DFT results

crystal & symmetry & case & functional & remark & result & measured \\
\hline
GeBiInTe4 & R3m & sheet, thickness 1 layer & rev-vdW-DF2 & doubtful & CBM depth below vacuum 5.30 eV & - \\
KLaSiS4 & P2_1/m & substitutional barium on the lanthanum site, 1 in every 4 substituted & PET-MAD-S 1.6 (machine-learned potential) & - & substitution energy 1.71 eV & - \\
B1 HfN & - & substitutional niobium on the hafnium site, 1 in every 27 substituted & PBEsol & doubtful & substitution energy 1.36 eV & - \\
SiS2-type BeBr2 & - & neutral vacancy on the bromine sublattice, Be-rich case, periodic cell with 30 atoms & r²SCAN & doubtful: it includes the strain energy of another functional's geometry & E_f 1.88 eV & - \\
zinc-blende InSb & F-43m & (110) surface, film 6.9 angstroms in thickness & PBE & - & ionization energy 4.55 eV & ionisation energy 4.77 eV (single crystal, (110) face, photoelectric threshold) \\
rock-salt AgCl & - & substitutional lead on the silver site, 1 in every 16 substituted & TPSS & doubtful: it includes the strain energy of another functional's geometry & substitution energy -0.01 eV & - \\
L12 LaTl3 & - & (111) surface, film 11.1 angstroms in thickness & PBE & - & density of electronic states g(E) within roughly 0.2 eV on either side of the Fermi level 0.712 states/eV per atom & - \\
15R-ZnS & R3m & substitutional bismuth on the sulfur site (site 4 of 5), 1 in every 20 substituted & r²SCAN & - & unit cell dimension a 3.828 Å; c 47.41 Å; average bond length at the dopant site (4 nearest neighbors) 2.596 Å; relative change in volume per atom 2.438 % & - \\
Mg2ZnSi2 & P2/c & (001) surface, film 13.3 angstroms in thickness & PBE & doubtful: it includes the strain energy of another functional's geometry & surface energy per unit area 0.79 J/m² & - \\
diamond cubic Si & Fd-3m & - & B3LYP & - & computed Eg 1.89 eV & band gap 1.11 eV (indirect) \\
SnSi3 & Fmm2 & (010) surface, 4.8 Å film, hydrogen-capped & HSE06@PBE & - & CBM depth below vacuum 3.65 eV & - \\
ordered Hf0.5Zr0.5Br4 & P2 & - & r²SCAN+D3(BJ) & - & excess enthalpy over a mechanical mixture of P2/c ZrBr4 and P2/c HfBr4 -0.087 meV atom⁻¹ & - \\
Zr2InC MAX phase & - & (11-20) surface, film 6.7 angstroms in thickness & PBEsol & - & density of electronic states g(E) within roughly 0.2 eV on either side of the Fermi level 0.781 states/eV per atom & - \\
NbSiC2 & P6_3mc & substitutional gallium on the silicon site, 1 in every 8 substituted & RPBE & doubtful: it includes the strain energy of another functional's geometry & substitution energy 0.68 eV & - \\
BiPd & P6_3/mmc & (11-20) surface, film 8.5 angstroms in thickness & PBE & - & WF 4.30 eV & - \\
ScCu2N2I & P-6m2 & - & r²SCAN & - & computed Eg 0.00 eV & - \\